DFT results

BiInV2O8 [P-3m1, No. 164]
functional: r2SCAN shifted to the HSE06 gap
refractive index extrapolated to infinite wavelength: 2.07
high-frequency dielectric constant: 4.29
index of refraction at 589 nm: 2.14
zero-frequency electronic birefringence Δn(0): 0.090
birefringence (λ = 589 nm): 0.079
V_d: 22

YPd4Si [Cmmm]
functional: DFT (r2SCAN)
average Bader volume of Y: 15.2 Å^3
average Bader volume of Pd: 18.2 Å^3
average Bader volume of Si: 13.6 Å^3

CeGdPt6 [P4/mmm, No. 123]
functional: DFT (r2SCAN)
plasma frequency ω_p: 3.53 eV
root mean square (RMS) electron velocity on the Fermi surface: 4.51 ×10⁵ m/s
ρ_0 × λ: 20.3 ×10⁻¹⁶ Ω m²
smallest principal plasma frequency: 3.05 eV
largest intraband plasma frequency: 3.74 eV
electrical resistivity times electron mean free path (ρ·λ) for transport along the best axis: 18.7 ×10⁻¹⁶ Ω m²

CuMgPdF6 [P42nm, No. 102]
functional: r2SCAN+U
occupation n_3d per Cu atom: 9.1
occupied Cu 3d band center relative to the valence band maximum: -3.97 eV
occupation n_4d per Pd atom: 8.3
occupied Pd 4d band center relative to the valence band maximum: -1.89 eV
occupation n_2p per F atom: 5.7
occupied F 2p band center relative to the valence band maximum: -4.22 eV

HfCu7Al5 [Imm2, No. 44]
functional: DFT (r2SCAN)
real permittivity ε′ at 633 nm: -4.3
ε″(633 nm): 21

Ho(OH)S [P21/m]
functional: DFT (r2SCAN)
V/N: 15.2 Å^3/atom

Rb4SrNp3O12 [Im-3m, No. 229]
functional: r2SCAN+U
absolute local spin moment on Np including SOC: 0.90 μ_B

Cs3NpF6 [C2/m, No. 12]
functional: r2SCAN+U
⟨q_Bader⟩(Cs): 0.92 e
⟨q_Bader⟩(Np): 2.31 e
⟨q_Bader⟩(F): -0.84 e

La8AuSn2 [C2/m]
functional: DFT (r2SCAN)
elastic modulus c11: 52.3 GPa
elastic modulus c12: 26.4 GPa
elastic modulus c13: 25.2 GPa
elastic modulus c22: 65.6 GPa
elastic modulus c23: 41.8 GPa
elastic modulus c33: 50.3 GPa

Zr3RhPd2Zn3 [P-62m, No. 189]
functional: DFT (r2SCAN)
density of states at the Fermi energy: 0.64 per eV per atom

Pd5Pt [C2/m]
functional: r2SCAN + spin-orbit coupling
magnetocrystalline anisotropy constant: 1.59 MJ/m³
magnetocrystalline anisotropy energy: 0.15 meV per magnetic atom
anisotropy field: 12 T
hardness parameter κ: 4.11
BH_max limit: 24 kJ/m³
spin-only magnetisation: 0.34 T

MgNiAl5 [P4/mmm]
functional: DFT (r2SCAN)
imaginary part of the dielectric constant due to interband transitions at 0.5 eV: 47
imaginary part of the dielectric constant due to interband transitions at 0.75 eV: 63
imaginary part of the dielectric constant due to interband transitions at 1 eV: 57
imaginary part of the dielectric constant due to interband transitions at 1.25 eV: 58
imaginary part of the dielectric constant due to interband transitions at 1.5 eV: 43
imaginary part of the dielectric constant due to interband transitions at 2 eV: 33

Ba3CaGe2O6 [P-3m1, No. 164]
functional: DFT (r2SCAN)
EFG tensor eigenvalue V_zz for Ca: -0.95 ×10²¹ V/m²
Ca-site field-gradient asymmetry parameter: 0.00
magnitude of the Ca quadrupole coupling constant: 0.932 MHz
highest pure quadrupole resonance frequency of calcium: 0.200 MHz
EFG tensor eigenvalue V_zz for Ge: -17.0 ×10²¹ V/m²
Ge-site field-gradient asymmetry parameter: 0.00

LaTiGe3 [P63/mmc]
functional: DFT (r2SCAN)
ρλ figure of merit along the worst transport axis: 36.7 ×10⁻¹⁶ Ω m²

Zr4InSi [P4/mcc]
functional: DFT (r2SCAN)
imaginary part of the dielectric constant due to interband transitions at 3 eV: 12
imaginary part of the dielectric constant due to interband transitions at 5 eV: 9.5

Cr2Ru2N [R-3m, No. 166]
functional: DFT (r2SCAN)
shear modulus: 163 GPa
Young's modulus: 397 GPa
ν: 0.21
crystal density: 9.45 g/cm^3
bulk modulus under hydrostatic loading: 231 GPa
universal elastic anisotropy (A_U): 0.18

NaPb [I41/acd, No. 142]
functional: r2SCAN shifted to the HSE06 gap
ordinary refractive index at 589 nm: 2.45
refractive index along the c axis at 589 nm: 2.12

Ba2IrN2 [I4/mmm, No. 139]
functional: hybrid DFT (HSE06)
computed VBM–CBM gap: 0.00 eV

YHBr3 [P2/c, No. 13]
functional: r2SCAN+rVV10
m_h* (8° from a): 0.98 m₀
m_h* (8° from c*): 4.9 m₀
effective hole mass parallel to b: 12 m₀

RaTiTeO6 [P-31c]
functional: DFT (r2SCAN)
m_h* (ab plane): 2.4 m₀
hole effective mass along c: 1.2 m₀

BaAu4Bi [F-43m, No. 216]
functional: DFT (r2SCAN)
EFG tensor eigenvalue V_zz for Ba: 0.00 ×10²¹ V/m²
EFG tensor eigenvalue V_zz for Bi: 0.00 ×10²¹ V/m²

La3Pt3Zn [Cmcm, No. 63]
functional: DFT (r2SCAN)
absorption cross section per unit volume of a small sphere in water from 400 to 700 nm: 22 μm²/μm³
absorption cross section per unit volume of a small sphere in water from 700 to 1350 nm: 4.9 μm²/μm³

LuCoH3 [Cmcm, No. 63]
functional: DFT (r2SCAN)
splitting between the top valence band and the next same-spin band: 0.18 eV

YHfNi2As2 [P63/mmc, No. 194]
functional: DFT (r2SCAN)
DOS at E_F with SOC: 0.38 per eV per atom